{"formula": "iridium", "sg": "Fm3̄m, cubic", "case": "stretched along [211], otherwise unconstrained", "xc": "DFT (r2SCAN)", "remark": "past the first instability in r2SCAN", "[011̄] lateral strain at a longitudinal tensile strain of 7.5% [%]": -1.4, "[011̄] lateral strain at a longitudinal tensile strain of 10% [%]": -1.8, "[011̄] lateral strain at a longitudinal tensile strain of 12.5% [%]": -2.2, "[011̄] lateral strain at a longitudinal tensile strain of 15% [%]": -2.7, "[011̄] lateral strain at a longitudinal tensile strain of 17.5% [%]": -3.1}
{"formula": "silica", "sg": "P3₁21, trigonal", "case": "α-quartz type, under purely uniaxial tensile stress along [0001]", "xc": "DFT (r2SCAN)", "lateral strain ε_lat normal to the plane containing the load axis and [21̄1̄0] at 1% longitudinal tensile strain [%]": -0.1, "lateral strain ε_lat normal to the plane containing the load axis and [21̄1̄0] at 2.5% longitudinal tensile strain [%]": -0.3, "lateral strain ε_lat normal to the plane containing the load axis and [21̄1̄0] at 5% longitudinal tensile strain [%]": -0.4, "lateral strain ε_lat normal to the plane containing the load axis and [21̄1̄0] at 7.5% longitudinal tensile strain [%]": -0.5, "lateral strain ε_lat normal to the plane containing the load axis and [21̄1̄0] at 10% longitudinal tensile strain [%]": -0.5, "lateral strain ε_lat normal to the plane containing the load axis and [21̄1̄0] at 12.5% longitudinal tensile strain [%]": -1.2}
{"formula": "gallium nitride", "sg": "P6₃mc, hexagonal", "case": "ordered alloy formed by replacing 1 out of every 4 Ga atoms with Sc, WZ structure, P3m1 Ga₃ScN₄ cell, charge state q = 0, Sc substituted on whole (0001) planes, tension ∥ [0001], other σ_ij = 0", "xc": "DFT (r2SCAN)", "[21̄1̄0] lateral strain at a longitudinal tensile strain of 15% [%]": -1.9, "[21̄1̄0] lateral strain at a longitudinal tensile strain of 16.2% [%]": -1.9, "[21̄1̄0] lateral strain at a longitudinal tensile strain of 17.5% [%]": -1.8}
{"formula": "tantalum", "sg": "Im3̄m, cubic", "case": "uniaxial tension along [111] superimposed on a constant hydrostatic pressure of 8 GPa, other stress components relaxed, stress and strain relative to the hydrostatic state", "xc": "DFT (r2SCAN)", "remark": "past the first instability in r2SCAN", "[11̄0] lateral strain at a longitudinal tensile strain of 37.5% [%]": -9.0, "[11̄0] lateral strain at a longitudinal tensile strain of 40% [%]": -9.6}